First-principles data

[r2SCAN meta-GGA] Cr5N6 (space group P63/mcm), S_i (remark: may include the filling of a band): binding energy of an extra sulfur atom to the host lattice = -5.01 eV
[r2SCAN meta-GGA] SrAl2O4 (strontium aluminate) (space group P63), S_i: binding energy of an extra sulfur atom to the host lattice = -2.16 eV, relaxation volume of one S interstitial = 3.3 Å3, change in the cell's net magnetic moment due to a single sulfur interstitial = 0.00 μB
[r2SCAN meta-GGA] TaHfC (space group Pnma), S_i: binding energy of an extra sulfur atom to the host lattice = 0.71 eV, relaxation volume of one S interstitial = 12.5 Å3, change in the cell's net magnetic moment due to a single sulfur interstitial = 0.00 μB
[r2SCAN meta-GGA] Ti3Ga2N (space group P4132), interstitial S (remark: with one N atom pushed out of its site, with the framework broken): binding energy of an extra sulfur atom to the host lattice = -1.17 eV
[r2SCAN meta-GGA] Cd2HgSr (space group Cmcm), S_i: binding energy of an extra sulfur atom to the host lattice = 1.76 eV, relaxation volume of one S interstitial = 29.8 Å3, change in the cell's net magnetic moment due to a single sulfur interstitial = 0.00 μB
[r2SCAN meta-GGA] NbTi3C2 (space group R-3m), S_i: binding energy of an extra sulfur atom to the host lattice = 2.91 eV, relaxation volume of one S interstitial = 14.2 Å3, change in the cell's net magnetic moment due to a single sulfur interstitial = 0.00 μB
[r2SCAN meta-GGA] Zr6O2N (space group Pnnm), interstitial S (remark: with one O atom pushed out of its site, with the framework broken): binding energy of an extra sulfur atom to the host lattice = 1.90 eV
[r2SCAN meta-GGA] NiRuS4 (space group P21/c), interstitial S: binding energy of an extra sulfur atom to the host lattice = -4.33 eV, relaxation volume of one S interstitial = 23.4 Å3, change in the cell's net magnetic moment due to a single sulfur interstitial = 0.00 μB
[r2SCAN meta-GGA] ZrNbAl6 (space group P4/mmm), interstitial S (remark: with the framework broken): binding energy of an extra sulfur atom to the host lattice = -1.68 eV